formula; system; functional; remark; result
reaction Ti(C6H6)2* → Ti(cyclo[CCHCHCHCHCH])(C6H6)* + H* on Si-terminated C54-TiSi2(111) precovered with 7.7 CH3 per nm²; 1.82 nm² cell; harmonic transition-state theory on rev-vdW-DF2; "this method missed its lab check on clean surfaces' barriers; the surface itself rearranges; the layer rearranges into a higher form than its reference, and a lower one may exist; the barrier may be too low, as DFT didn't follow the whole path; may be too fast, as any rise to the separated fragments isn't counted"; "log10 of the forward rate constant in s⁻¹ at 200 °C -12.1; log10 of the forward rate constant in s⁻¹ at 300 °C -8.0; log10 of the forward rate constant in s⁻¹ at 400 °C -5.1; log10(reaction probability per collision from the gas) at 300 °C, site blocking by the layer ignored -20.5"
the reaction Co(CO)2(NO)* → Co(CO)2* + NO* on Co(0001); -; harmonic transition-state theory on RPBE//rev-vdW-DF2; a ligand is bound by another atom than usual; "log10 of the forward rate constant in s⁻¹ at 200 °C 12.4; log10 of the forward rate constant in s⁻¹ at 300 °C 12.4; log10 of the forward rate constant in s⁻¹ at 400 °C 12.5"
splitting of surface-bound Rh(C2H4)2(acac) into Rh(C2H4)2* and acac* at Rh(100); acac: acetylacetonate; harmonic transition-state theory on optB88-vdW//rev-vdW-DF2; "the same calculation in rev-vdW-DF2 missed its lab check on barriers; DFT didn't follow the whole path"; "log10 of the forward rate constant in s⁻¹ at 200 °C 6.3; log10 of the forward rate constant in s⁻¹ at 300 °C 7.6; log10 of the forward rate constant in s⁻¹ at 400 °C 8.6; log₁₀(k_−1/s⁻¹), reverse step, per site with θ = 1 for each reacting adsorbate, T = 300 °C -0.2; log10 γ at 300 °C, γ = reaction probability per gas-surface collision 0.0"
the reaction Hf(N(CH3)2)2(NH3)(Cp)* → Hf(N(CH3)2)(NH3)(Cp)* + N(CH3)2* on Hf/N-terminated HfN(100); -; harmonic transition-state theory on rev-vdW-DF2; "this method missed its lab check on barriers; the barrier may be too low, as DFT didn't follow the whole path"; "log10 of the forward rate constant in s⁻¹ at 200 °C 4.5; log10 of the forward rate constant in s⁻¹ at 300 °C 6.0; log10 of the forward rate constant in s⁻¹ at 400 °C 7.0; log₁₀(k_−1/s⁻¹), reverse step, per site with θ = 1 for each reacting adsorbate, T = 300 °C 3.7"